First-principles data

Crystal & Space group & Functional & Computed smallest vertical QP gap minus fundamental QP gap (G₀W₀ without e–h interaction) [eV] \\
\hline
Ti2Sn3O10 & P-421m & G₀W₀@r2SCAN & 0.00 \\
Tl2SnO3 & Pnma & G₀W₀@r2SCAN & 0.00 \\
MgAl2S4 (magnesium thioaluminate) & R-3m & G₀W₀@r2SCAN & 0.15 \\
RbTlO2 & R-3m & G₀W₀@r2SCAN & 0.12 \\
MgIn2GeN4 & Pmn21 & G₀W₀@r2SCAN & 0.00 \\
MgCd2S3 & Cmc21 & G₀W₀@r2SCAN & 0.00 \\
β′-MoO3 & P21/c & G₀W₀@r2SCAN & 0.00 \\
NaCl (common salt) & - & G₀W₀@r2SCAN & 0.00 \\